Compound & Symmetry & System & Theory & Remark & Result \\
\hline
LiSrBi(100) & Pnma & d$_{slab}$ = 16.2 Å & HSE06 & - & E$_{vac}$ − E$_{VBM}$ 3.98 eV \\
gallium monoselenide & - & 2D form & r2SCAN & - & electron affinity (EA) 3.58 eV \\
In$_2$Ga$_4$AlAs$_7$ & R3m & neutral aluminum on the gallium site (site 1 of 4), 56-atom supercell & evGW0@r2SCAN & - & theoretical largest E$_g$ near the Fermi energy 0.978 eV; theoretical gap between the highest occupied and lowest unoccupied levels 0.978 eV \\
Ti$_6$C$_3$N$_2$ & C2/m & - & MS0 & - & electronic DOS in a window of about ±0.4 eV centered on the Fermi energy 0.339 states/eV per atom \\
PdGeS & Pca2$_1$ & - & LDA & doubtful: it includes the strain energy of another functional's geometry & ΔE$_f$ -0.63 eV/atom \\
niobium gallium carbide MAX phase & P6$_3$/mmc & - & rev-vdW-DF2 & - & electronic DOS in a window of about ±0.4 eV centered on the Fermi energy 0.412 states/eV per atom \\
CaSc2In9 & P4/mmm & - & r2SCAN & - & electronic DOS in a window of about ±0.4 eV centered on the Fermi energy 0.446 states/eV per atom \\
Mo4BSi & P4/mcc & (101) surface, 9.2 Å film & r2SCAN+SOC & - & theoretical bandgap energy 0.00 eV \\
ScTi$_3$In$_3$(10-10) & P6$_3$/m & d$_{slab}$ = 14.2 Å & r2SCAN & - & electronic DOS in a window of about ±0.2 eV centered on the Fermi energy 1.072 states/eV per atom \\
CdZn2Te3 & Cmc21 & (100) surface, 6.6 Å film & HSE06 & - & electron affinity (EA) 3.14 eV \\
Hf$_3$ZrBi$_2$P$_2$ & P3m1 & - & LDA & - & electronic DOS in a window of about ±0.4 eV centered on the Fermi energy 0.333 states/eV per atom \\
MgPtAl5 & P4/mmm & Zn substituting for Al (11-fold site), 1 in 20 & PBEsol & doubtful & energy of substitution 0.20 eV \\
LaYPd$_5$Ga$_2$ & P4/mmm & silicon substituting for gallium, substituted fraction x = 1/8 & r2SCAN & - & energy of substitution -0.43 eV \\
Ti$_5$Ta$_5$Si$_6$ & Amm2 & neutral titanium on the tantalum site (next to 5 Si, 4 Ta and 6 Ti), 32-atom supercell & HSEsol & - & electronic DOS in a window of about ±0.4 eV centered on the Fermi energy 0.522 states/eV per atom \\
Nb2Mo3 & P4/mmm & (110) surface, 4.5 Å film & r2SCAN & - & theoretical bandgap energy 0.00 eV \\
Ti3PdNi2 & P4/mmm & (110) surface, 7.9 Å film & rMS-RPBEl & doubtful: it includes the strain energy of another functional's geometry & surface energy 1.68 J m⁻² \\
LaRhSn & P-62m & - & r2SCAN+SOC & - & electronic DOS in a window of about ±0.2 eV centered on the Fermi energy 0.697 states/eV per atom \\
PtAg$_3$Zn$_4$(110) & P4/mmm & d$_{slab}$ = 10.2 Å & PET-OMat-S (machine-learned potential) & - & surface energy 0.96 J m⁻² \\
Ba$_6$Mg$_2$In(100) & Fmmm & d$_{slab}$ = 12.1 Å & r2SCAN+SOC & - & electronic DOS in a window of about ±0.2 eV centered on the Fermi energy 1.037 states/eV per atom \\
HfPd$_4$Al$_3$ & R-3m & niobium substituting for hafnium, substituted fraction x = 1/4 & r2SCAN & - & electronic DOS in a window of about ±0.4 eV centered on the Fermi energy 0.462 states/eV per atom \\
Ti2AlN & P63/mmc & Rh substituting for Al, 25% Rh & PBEsol & - & electronic DOS in a window of about ±0.4 eV centered on the Fermi energy 0.513 states/eV per atom \\
CaCu$_2$P$_2$ & P4/nmm & neutral calcium on the copper site (5-fold site), 30-atom supercell & vdW-DF & - & electronic DOS in a window of about ±0.4 eV centered on the Fermi energy 0.248 states/eV per atom \\
ZrSn$_3$Se$_8$ & P2/m & - & HSE06+D3 & - & theoretical bandgap energy 0.83 eV \\
RbNbCl$_6$(11-20) & R-3m & d$_{slab}$ = 4.8 Å & r2SCAN+rVV10 & - & E$_{vac}$ − E$_{VBM}$ 7.82 eV \\
Ti4Ru & R-3m & (10-10) surface, 5.1 Å film & r2SCAN & - & electronic DOS in a window of about ±0.2 eV centered on the Fermi energy 1.462 states/eV per atom \\
MgCd$_2$Zn$_3$S$_6$(10-10) & P31m & d$_{slab}$ = 5.9 Å & r2SCAN & - & surface energy 0.46 J m⁻² \\
Co2Al2Ge & P-3m1 & neutral Co interstitial, 30-atom cell & mBEEF & - & electronic DOS in a window of about ±0.4 eV centered on the Fermi energy 0.482 states/eV per atom \\
CaMgP$_2$Se$_6$ & R3 & - & LDA & doubtful: it includes the strain energy of another functional's geometry & ΔE$_f$ -0.72 eV/atom \\
Sc$_7$Rh$_2$Se$_2$(010) & Imm2 & d$_{slab}$ = 14.0 Å & vdW-DF3-opt2 & - & theoretical bandgap energy 0.00 eV \\
AlSi2O6 & C222 & Ga substituting for Al, 1 in 4 & r2SCAN & - & energy of substitution 3.46 eV \\
HfMo$_2$N$_3$ & P6$_3$22 & neutral hafnium on the molybdenum site (site 2 of 2), 36-atom supercell & r2SCAN & - & electronic DOS in a window of about ±0.4 eV centered on the Fermi energy 0.358 states/eV per atom \\
CrNiP & Pnma & (001) surface, 6.7 Å film & r2SCAN & not the ground state & electronic DOS in a window of about ±0.2 eV centered on the Fermi energy 0.448 states/eV per atom; spin polarization around the Fermi energy 49.96 %; highest spin magnetic moment among all atomic sites 3.497 μB \\